DFT results

formula & case & method & remark & initial-state Bader charge of O (no core hole) [e] & final-state Bader charge of O, including the core-hole charge [e] \\
\hline
hydroxyl-covered anatase TiO2(001) with a terminal OH density of 4.7 × 10¹⁴ cm⁻² & surface O atom (bonded to H and Ti, and to Hf of the adsorbate; 0.3 Å above the adsorbate-free surface's top heavy atom) beside intact adsorbed HfF4, coverage = 0.78/nm2 & r²SCAN on r²SCAN+rVV10 geometries & the real surface's full reconstruction is left out & -1.25 & -0.95 \\